According to HSE06 ΔSCF on r2SCAN+rVV10 geometries, a Cl atom (bonded to Ta; Cl-Ta 2.26 Å) of intact adsorbed TaCl5 on alpha-quartz SiO2(0001) bearing 9.7 geminal silanol groups per square nanometer (surface coverage 0.70 nm⁻²) (remark: not checked against measurements) has a Cl 2p3/2 core-electron binding energy shift (ΔCEBE) from Cl attached to Ta by a bond of 2.27 Å in gaseous TaCl5 of -0.94 eV.
At the r²SCAN level, Au incorporated on the Ta sublattice in theta-tantalum(III) nitride (remark: not checked against measurements) shows a minimum principal component of the elastic dipole tensor (positive = expansive) of 1.2 eV, a second-largest principal component of the elastic dipole tensor (positive if the defect expands the lattice) of 10.9 eV and a largest principal value of the elastic dipole tensor (positive for lattice expansion) of 10.9 eV.
According to LAK on r2SCAN geometries, a Zn atom (neighbours O at 1.93, 2.06 and 2.10 Å; nearest metal Zn at 2.90 Å; 1.84 Å from the defect) with the most spin in its sphere at an O vacancy (charge +1; the missing O was bonded to 4 Zn; nearest metals Zn at 1.8 Å, Zn at 2.3 Å, Zn at 2.5 Å, Zn at 2.7 Å and Zn at 3.1 Å) in Ga-Zn-O in the amorphous phase (Ga:Zn at. ratio 1:5) (remark: a learned potential made the glass; it may ionize in a larger cell; this form is never the stable one in HSE06) has a s-channel spin population in the atom's projector augmented-wave sphere of 0.124 electrons, a p-projected spin density integrated over the atomic PAW sphere of 0.064 electrons and a n_d↑ − n_d↓ in the atom's PAW sphere of -0.011 electrons.
At the r²SCAN level, an In dangling bond (back-bonded to two As and one O) near the HfO2/In-terminated InAs(001) interface (0.3 Å into the InAs from interface 1, the upper cation-terminated (001) face of InAs against HfO2, total charge 0, reaction: In• + H2 → In-H + H) (remark: one path at one site in one model; the released atom ends up bonded, not free; an end point may not be fully relaxed; not checked against measurements) shows a barrier for the forward reaction of 1.30 eV.
At the r²SCAN level, N on O's site next to a vacancy of O in MgO (space group Fm-3m) (in the lowest form on its migration path) (remark: a rival form or path lies close; not checked against measurements) shows a lowest of the three principal elastic dipole components, charge +1, Fermi level pinned to the VBM (positive = lattice dilation) of 5.4 eV, an elastic dipole tensor, middle principal component, q = +1, E_F at VBM, positive if the defect expands the lattice of 8.6 eV and a P_1 in the +1 charge state for E_F = E_v (elastic dipole principal values ordered P_1 ≥ P_2 ≥ P_3, positive for dilatation of the crystal) of 9.2 eV.
At the optB88-vdW//r2SCAN+rVV10 level, Hf(NO3)4 adsorbed on a full inhibitor layer of aniline (bound by aniline → C6H6N* + ½ H2; 2.0 per nm²), less one molecule per cell, on bare W(110) (1.48 nm² cell) (remark: not checked against measurements; the adsorbed precursor is ionized, so this holds only at about one per cell) shows a molecular ΔE_ads (negative for binding) of -1.03 eV.
According to LAK on r2SCAN geometries, a Zn atom (bonded to 3 O; to 4 O without the defect; 1.70 Å from the defect) at an O vacancy (charge 0; the missing O was bonded to 1 In and 3 Zn; nearest metals In at 1.5 Å, Zn at 1.7 Å, Zn at 2.4 Å, Zn at 2.4 Å and In at 3.4 Å) in amorphous In-Zn oxide (In:Zn = 1:1) (remark: such values missed their lab check; a learned potential made the glass) has a ⁶⁷Zn NMR quadrupolar coupling parameter C_Q of 12.7 MHz.
According to GGA-PBEsol, Sn-substituted perovskite CaTiO3 (1 Sn on Ti sites per 8 formula units) (stress-free, space group P1, pseudocubic axes a ≤ b ≤ c) (remark: not checked against measurements; functionals disagree on how polar it is; includes local shifts around the defects) has a mean Ti polar displacement along the a axis of 0.001 Å, a polar displacement parallel to b averaged over titanium sites of 0.039 Å and an avg. Ti polar shift ∥ c of 0.042 Å.